Calculated properties

SevenNet-0 (machine-learned potential) gives AgPbAs [P42/mmc] a formation enthalpy of 0.17 eV per atom.

GGA-PBE gives Os4GeSi3 [R3] an electron effective mass of 1.69 m_0.

GGA-PBEsol predicts that ZrMoGeSi₃ [Amm2] (-0.75% uniaxial strain along [100]) has a D(E) averaged from about 0.2 eV below to about 0.2 eV above EF of 0.397 states/eV per atom, a total energy per atom referenced to zero strain of 0.827 meV atom⁻¹ and a σ (uniaxial, tension positive) of -2.339 GPa.

Measurements on ZrO2 (baddeleyite, P21/c) find a size of the birefringence of 0.07 (greatest minus least index). Measurements on ZrO2 (phase not stated) find an electronic permittivity of 4.84 and a refractive index of 2.2 (at 633 nm). GGA-PBE predicts that rutile-type ZrO2 [P42/mnm] has a lowest zone-center optical phonon frequency (negative if imaginary) of 116.2 cm-1, an ε∞ (isotropic average) of 5.092, a n∞ (orientational average) of 2.257 and an optical anisotropy Δn (ne − no) of 0.145.

rigid-ion Morse (force field) gives MgZnAl4O8 [F-43m] (remark: without LO-TO splitting) a highest optical phonon frequency at Γ of 951 cm-1.

PBE+D3(BJ) gives MoWP2I2 [P-6m2] (at 1 GPa) a D(E) averaged from about 0.2 eV below to about 0.2 eV above EF of 0.648 states/eV per atom.

r2SCAN+rVV10 predicts that ordered CaSn₀.₅Ge₀.₅F₄ [P4mm] (at 4 GPa) has a volume per atom of 12.7 Å³ per atom.

GGA-PBEsol gives Co₃Ir intermetallic [Pmm2] (+1% biaxial strain in the (001) plane) a total magnetic moment per atom of 1.28 μB/atom.

PET-OMat-S (machine-learned potential) predicts that Ge2Ga2Te5 [P-3m1] (remark: doubtful: it includes the strain energy of another functional's geometry) has a formation enthalpy of -0.13 eV per atom.

GGA-PBE gives Al3GaBi4 [P-43m] (-1% biaxial strain in the (001) plane) a volume per atom of 33.6 Å³ per atom.

GGA-PBE predicts that lead zirconium tin oxide (Pb₂ZrSnO₆) [R3m] (-0.75% uniaxial strain along [0001]) has a mean strain normal to the load axis of 0.171 %.

r²SCAN gives BiCuSeO [P4/nmm] (at 5 GPa) a lowest zone-center optical phonon frequency (negative if imaginary) of 46.57 cm-1.

When CoP (rhomb, Pnma) is measured, the formation enthalpy is -125.5 kJ/mol (298 K). GGA-PBEsol gives CoP (cobalt monophosphide) [Fm3̄m] a formation enthalpy of -0.12 eV per atom.

MACE-MPA-0 (machine-learned potential) gives barium tin hafnium oxide (BaSnHf₂O₆) [Pmm2] a volume per atom of 14.8 Å³ per atom.

PET-MAD-S 1.6 (machine-learned potential) predicts that an ultrathin sheet of zirconium tin sulfide (ZrSnS₄) has a lowest zone-center optical phonon frequency (negative if imaginary) of 56.59 cm-1.

r²SCAN predicts that Hg3SeTe2 [P3m1] (on the lattice of Cd3SeTe2) has an avg. NN distance rNN of 2.752 Å and a ⟨dNN⟩ (Hg site, 4-fold coordination) of 2.782 Å.

PET-MAD-S 1.6 (machine-learned potential) predicts that In4Ga3AlN8 [P-4] has a volume per atom of 13.2 Å³ per atom.

r²SCAN predicts that YInAl2N4 [Pmmm] has a calculated band gap of 1.51 eV.

GGA-PBE gives ordered SnS₁.₅Te₀.₅ [Ima2] (+4.5% shear strain between [100] and [001]) a total energy per atom referenced to zero strain of 2.365 meV atom⁻¹ and a σ_shear of 0.624 GPa.

PET-OMAD-S (machine-learned potential) predicts that V₃Mn intermetallic [Cmmm] (-1.2% uniaxial strain along [001]) has a total energy per atom referenced to zero strain of 0.695 meV atom⁻¹ and a σ (uniaxial, tension positive) of -1.498 GPa.

r²SCAN gives CoPt₃GeSi₃ [Pm] a D(E) averaged from about 0.2 eV below to about 0.2 eV above EF of 0.283 states/eV per atom.

r2SCAN0 predicts that indium aluminum antimonide (InAl₂Sb₃) [P1] (+1.5% uniaxial strain along [001]) has a calculated band gap of 2.31 eV.

r²SCAN gives Cu3In [Pm-3m] a ρ of 9.147 g cm⁻³, an avg. NN distance rNN of 2.696 Å, a lattice parameter a of 3.813 Å and a ⟨dNN⟩ (Cu site, 12-fold coordination) of 2.696 Å.

SCAN predicts that CuAu-ordered GaSb₀.₅As₀.₅ [P4̄m2] (+0.8% biaxial strain in the (110) plane) has a total energy per atom referenced to zero strain of 1.329 meV atom⁻¹ and an average in-plane stress (tensile positive) of 0.901 GPa.